At the r2SCAN+rVV10 level, the band of the bend of NH bonded to two Si (mixed with the torsion of NH2 bonded to Si; the 4th highest in wavenumber of 4 such; one mode per cell) at the reacting site before the step N-HfCl3* + NH3 → N-HfCl2(NH2)* + HCl (earlier: HfCl4 binds at N-H and loses Cl as HCl) on (0001)-oriented β-Si<sub>3</sub>N<sub>4</sub> with 6.0 NH<sub>2</sub> and 6.0 NH surface species per nm² (cell area 1.5 nm²) (remark: not checked against measurements) shows an infrared intensity I<sub>⊥</sub> (per cell, field perpendicular to the surface plane) of 0.5 km/mol.
According to DFT (PBEsol), the band of the symmetric N-H stretch of weakly hydrogen-bonded NH2 bonded to Si (the lower in wavenumber of 2 such; 4 modes per cell) at the reacting site before the step N-H* + HfCl4 → N-HfCl3* + HCl on α-cristobalite SiO<sub>2</sub>(101) surface with 4.9 NH<sub>2</sub>/nm² (cell area 1.6 nm²) (remark: not checked against measurements; one of several forms of this termination) has an infrared intensity I<sub>⊥</sub> (per cell, field perpendicular to the surface plane) of 12 km/mol.
According to DFT (PBEsol), the band of the rock of GeH3 bonded to Ge (2 modes per cell) at the reacting site after the step GeH4(g) → GeH3* + H* (at the two atoms of one dimer (bare Ge and bare Ge)) on (2×1) Si(001) with H termination everywhere else (cell area 2.4 nm²) (remark: not checked against measurements; the product may have lower forms) has an infrared intensity I<sub>⊥</sub> (per cell, field perpendicular to the surface plane) of 1.2 km/mol.
At the r2SCAN+rVV10 level, the band of the O-H stretch of hydrogen-bonded OH bonded to two Hf (one mode per cell) at the reacting site before the step O-H* + SiMe2(NMe2)2 → O-SiMe2(NMe2)* + HNMe2 on (-111) facet of monoclinic HfO<sub>2</sub> hydroxylated to 2.3 terminal and 2.3 bridging OH sites per nm² (cell area 1.3 nm²) (remark: not checked against measurements) shows an infrared intensity I<sub>⊥</sub> (per cell, field perpendicular to the surface plane) of 38 km/mol.
At the DFT (PBEsol) level, the band of the antisymmetric Zn-F stretch of F bonded to two Zn (mixed with the antisymmetric Zn-O stretch of O bonded to four Zn; the lower in wavenumber of 2 such; 4 modes per cell) on fluorinated wurtzite ZnO(10-10), with 11.9 F per nm² (1.3 nm² cell) (remark: not checked against measurements; less sure, as it couples to atoms that were held) shows an infrared intensity I<sub>⊥</sub> (per cell, field perpendicular to the surface plane) of 21 km/mol.
At the r2SCAN+rVV10 level, the band of the rock of CH3 bonded to Si (mixed with the antisymmetric Si-C stretch of CH3 bonded to Si; the 3rd highest in wavenumber of 3 such; 2 modes per cell) at the reacting site after the step SiMe3(NMe2) → SiMe3* + NMe2* on bare α-Al2O3(0001) (1.4 nm² cell) (remark: not checked against measurements; the product may have lower forms) shows an infrared intensity I<sub>⊥</sub> (per cell, field perpendicular to the surface plane) of 1.4 km/mol.